Calculated properties

YNiGe2 (space group Cmcm, No. 63), (100) surface, film 6.1 angstroms in thickness
functional: LDA
density of states within about 0.2 eV of the Fermi level: 0.917 states/eV per atom

WMoC (space group P-3m1, No. 164), (10-10) surface, film 7.9 angstroms in thickness
functional: GGA-PBEsol
density of states within about 0.2 eV of the Fermi level: 0.664 states/eV per atom

Ti3RuPd4 (space group P4/mmm, No. 123), (110) surface, film 9.0 angstroms in thickness
functional: r²SCAN
density of states within about 0.2 eV of the Fermi level: 0.713 states/eV per atom

L12 VCo3, (311) surface, film 4.2 angstroms in thickness
functional: GGA-PBEsol
remark: doubtful: the cells may differ in a second way, such as a distortion that only some of them made, so their differences needn't come from the stated change
density of states within about 0.2 eV of the Fermi level: 1.255 states/eV per atom
spin polarisation near the Fermi level: -44.49 %
largest spin moment on one atom: 1.282 μB

YZnGa3, slab cut parallel to the (100) plane, roughly 8 Å in thickness, outermost Ga sites occupied by Sn
functional: LDA
remark: doubtful
density of states within about 0.2 eV of the Fermi level: 0.427 states/eV per atom

Ni2AuAgSn4 (space group C2/m), (010) surface, 6.1 Å film
functional: HSE06
density of states within about 0.2 eV of the Fermi level: 0.378 states/eV per atom

ScHfCu (space group I4mm, No. 107), (110) surface, film 6.7 angstroms in thickness
functional: GGA-PBEsol
density of states within about 0.2 eV of the Fermi level: 1.184 states/eV per atom

PdCu8 (space group I4/mmm, No. 139), (100) surface, film 11.5 angstroms in thickness
functional: HSE06
remark: doubtful
density of states within about 0.2 eV of the Fermi level: 0.234 states/eV per atom

IrAg2CuAl4 (space group P3m1, No. 156), (11-20) surface, film 4.2 angstroms in thickness
functional: r²SCAN
density of states within about 0.2 eV of the Fermi level: 0.491 states/eV per atom

CoCu2 (space group I4/mmm)
functional: r²SCAN
density of states within about 0.2 eV of the Fermi level: 0.662 states/eV per atom
mean Fermi velocity: 3.963 10⁵ m/s
spin polarisation near the Fermi level: -59.27 %
largest spin moment on one atom: 1.863 μB

PdAuSnBi (space group P3m1), (11-20) surface, 4.3 Å film
functional: SCAN+rVV10
density of states within about 0.2 eV of the Fermi level: 0.495 states/eV per atom

La3IrNi2Zn3 (space group P-62m, No. 189)
functional: vdW-DF-cx
density of states within about 0.2 eV of the Fermi level: 0.660 states/eV per atom

Ni4AgAl5 (space group P4/mmm, No. 123), (110) surface, film 6.1 angstroms in thickness
functional: r²SCAN+rVV10
density of states within about 0.2 eV of the Fermi level: 0.438 states/eV per atom

Zr3C2O (space group C2/m, No. 12), (010) surface, film 9.8 angstroms in thickness
functional: HISS
density of states within about 0.2 eV of the Fermi level: 0.282 states/eV per atom

LaYAu4, slab cut parallel to the (101) plane, roughly 10 Å in thickness, outermost Au sites occupied by Ag
functional: HSE06
density of states within about 0.2 eV of the Fermi level: 0.415 states/eV per atom

SrCu4Sn2 (space group I4/mcm, No. 140), (101) surface, film 8.4 angstroms in thickness
functional: r²SCAN
density of states within about 0.2 eV of the Fermi level: 0.377 states/eV per atom

PdAu2 (space group R-3m, No. 166), (11-20) surface, film 7.1 angstroms in thickness
functional: LDA
remark: doubtful
density of states within about 0.2 eV of the Fermi level: 0.568 states/eV per atom

KMnSb (space group P4/nmm, No. 129), (100) surface, film 11.4 angstroms in thickness
functional: GGA-PBEsol
remark: not the ground state
density of states within about 0.2 eV of the Fermi level: 0.686 states/eV per atom
spin polarisation near the Fermi level: -6.30 %
largest spin moment on one atom: 3.693 μB

Y2Rh2Zn (space group Immm, No. 71), (010) surface, film 11.6 angstroms in thickness
functional: OFR2
density of states within about 0.2 eV of the Fermi level: 0.539 states/eV per atom

V2Al3 (space group P4_132, No. 213), (001) surface, film 11.6 angstroms in thickness
functional: HSEsol
density of states within about 0.2 eV of the Fermi level: 0.411 states/eV per atom

ThC, slab cut parallel to the (001) plane, roughly 8 Å in thickness, outermost Th sites occupied by Y
functional: HSE12s+SOC
density of states within about 0.2 eV of the Fermi level: 0.483 states/eV per atom

Co2WSi2 (space group I4/mmm, No. 139)
functional: r²SCAN-L
density of states within about 0.2 eV of the Fermi level: 0.725 states/eV per atom

TaSe2 (space group P-6m2), sheet, 2 layers
functional: HSE06+D3(BJ)
density of states within about 0.2 eV of the Fermi level: 0.654 states/eV per atom

Y3AuAl3Si2 (space group P-62m, No. 189), (10-10) surface, film 6.0 angstroms in thickness
functional: HSE06
density of states within about 0.2 eV of the Fermi level: 0.165 states/eV per atom